crystal & symmetry & method & average effective mass of holes with the HSE06 hybrid functional [mₑ] \\
\hline
Ag2CdSnTe3S & Cm & HSE06 with spin-orbit coupling where it matters, averaged at 300 K, over all directions & 0.38 \\